| Formula | Space group | Theory | Remark | Highest-frequency Γ mode without LO–TO splitting [cm⁻¹] |
|---|---|---|---|---|
| SrTeO4 | C2/c | SevenNet-0 (machine-learned potential) | without LO-TO splitting | 749 |
| BaNiSn2 | R-3m, no. 166 | DFT-PBEsol | without LO-TO splitting | 186 |
| HfTi2C | Cmmm | DFT-PBEsol | without LO-TO splitting | 656 |
| SrCa2Al | P4/mmm, no. 123 | DFT (LDA) | without LO-TO splitting | 220 |